rhombohedral PtAg intermetallic (R-3m), under biaxial strain of +1% in the (0001) plane | MS1 | density of electronic states g(E) within roughly 0.2 eV on either side of the Fermi level 0.759 states/eV per atom | average electron speed at the Fermi level 4.787 10⁵ m/s | strain energy 3.684 meV atom⁻¹ | direction-averaged in-plane stress σ_ip (positive for tension) 3.235 GPa
orthorhombic YNi2B2 (yttrium nickel boride) (Fddd), under uniaxial strain of -2% in the [001] direction | r2SCAN+SOC | density of electronic states g(E) within roughly 0.2 eV on either side of the Fermi level 0.462 states/eV per atom
Ir8CuAg (P4/m) | r²SCAN | density of electronic states g(E) within roughly 0.2 eV on either side of the Fermi level 0.855 states/eV per atom
orthorhombic Mo3Rh4Ni intermetallic (Cmm2) | HSE06 | density of electronic states g(E) within roughly 0.2 eV on either side of the Fermi level 0.689 states/eV per atom
orthorhombic TaWCo6 intermetallic (Pmm2), under biaxial strain of -2% in the (001) plane | HSE06 (remark: doubtful: the cells may be in different spin or electronic states, so their differences needn't come from the stated change) | density of electronic states g(E) within roughly 0.2 eV on either side of the Fermi level 0.427 states/eV per atom | spin polarization ratio near the Fermi energy -20.56 % | largest local magnetic moment (spin contribution) 1.483 μB
Sc2TaMn2 (Cmmm) | HSE06 (remark: doubtful: it relaxed to a cell whose proportions differ from the given one's by over 8%) | density of electronic states g(E) within roughly 0.2 eV on either side of the Fermi level 0.614 states/eV per atom | spin polarization ratio near the Fermi energy -16.24 % | largest local magnetic moment (spin contribution) 4.095 μB
tetragonal Cu2ZnGaTe4 (copper zinc gallium telluride) (I-4), under uniaxial strain of -1% in the [100] direction | r²SCAN | density of electronic states g(E) within roughly 0.2 eV on either side of the Fermi level 0.434 states/eV per atom | strain energy 0.532 meV atom⁻¹ | uniaxial stress σ (positive in tension) -0.620 GPa
orthorhombic Nb5Ni intermetallic (Cmmm), under uniaxial strain of -2% in the [001] direction | r²SCAN | density of electronic states g(E) within roughly 0.2 eV on either side of the Fermi level 0.961 states/eV per atom | strain energy 4.020 meV atom⁻¹ | uniaxial stress σ (positive in tension) -3.613 GPa